Formula & Functional & Remark & Rate per path of hopping along the step's foot (25 °C) [s⁻¹] & Rate per path of hopping along the step's foot (100 °C) [s⁻¹] & Rate per path of hopping along the step's foot (250 °C) [s⁻¹] & Rate per path of hopping along the step's foot (400 °C) [s⁻¹] \\
\hline
single Al adatom at a close-packed step on the Rh(100) surface & transition-state theory on r²SCAN+rVV10 with PBEsol's prefactor & this method missed its lab check on barriers; the program warned about an electronic state; the slab's magnetism may be an artefact & 16 & 3400 & 1.6e+06 & 4.8e+07 \\
single Ag adatom at a close-packed step on the Pt(100) surface & transition-state theory on r²SCAN+rVV10 & this method missed its lab check on barriers; the program warned about an electronic state & 4.4e+06 & 6.5e+07 & 1.4e+09 & 7.7e+09 \\
isolated Al adatom at an Co-alloyed B-type step edge on Al(111) (Co in alternate edge sites) & transition-state theory on PBEsol & the same calculation in r2SCAN+rVV10 missed its lab check on barriers; the adatom is metastable, as it's lower once it enters or rearranges the surface; the adatom is partly embedded, or the surface buckles under it; the clean slab's structure differs between functionals; the added element's arrangement is assumed & 0.0037 & 4.1 & 12000 & 1e+06 \\
single Pt atom adsorbed at the B step edge (triangular microfacet) of Os(0001) & transition-state theory on r²SCAN+rVV10 & this method missed its lab check on barriers & 0.18 & 63 & 50000 & 2e+06 \\
single Al atom adsorbed at the B step edge (triangular microfacet) of Ag(111) & transition-state theory on r²SCAN+rVV10 & this method missed its lab check on barriers; the adatom is metastable, as it's lower once it enters or rearranges the surface & 6.3e+07 & 5.6e+08 & 6.7e+09 & 2.7e+10 \\
single Mg adatom at an A step (with a square microfacet) of Re(0001) & transition-state theory on r²SCAN+rVV10 & this method missed its lab check on barriers & 1.2e+08 & 1e+09 & 1.1e+10 & 4.4e+10 \\
single Al adatom at an A step (with a square microfacet) of Zr(0001) & transition-state theory on RPBE with PBEsol's prefactor & the same calculation in r2SCAN+rVV10 missed its lab check on barriers; the slab's magnetism may be an artefact & 64000 & 2.4e+06 & 1.5e+08 & 1.5e+09 \\
single Rh adatom at an A step (with a square microfacet) of Au(111) & transition-state theory on RPBE with r²SCAN+rVV10's prefactor & the same calculation in r2SCAN+rVV10 missed its lab check on barriers; the adatom is metastable, as it's lower once it enters or rearranges the surface & 11 & 2300 & 1e+06 & 3e+07 \\
single Sb atom adsorbed at the B step edge (triangular microfacet) of Ru(0001) & transition-state theory on PBEsol & the same calculation in r2SCAN+rVV10 missed its lab check on barriers & 2100 & 130000 & 1.4e+07 & 1.9e+08 \\
single In adatom at an A step (with a square microfacet) of Hf(0001) & transition-state theory on RPBE with PBEsol's prefactor & the same calculation in r2SCAN+rVV10 missed its lab check on barriers; the program warned about an electronic state; the slab's magnetism may be an artefact & 5.7e+06 & 7.9e+07 & 1.6e+09 & 8.4e+09 \\
a single Rh adatom at a close-packed step of V(110) & transition-state theory on r²SCAN+rVV10 with PBEsol's prefactor & this method missed its lab check on barriers; the adatom is metastable, as it's lower once it enters or rearranges the surface & 11000 & 500000 & 4e+07 & 4.5e+08 \\
single Ta adatom at an A step (with a square microfacet) of Ir(111) & transition-state theory on PBEsol with r²SCAN+rVV10's prefactor & the same calculation in r2SCAN+rVV10 missed its lab check on barriers & 2.2e-05 & 0.062 & 520 & 79000 \\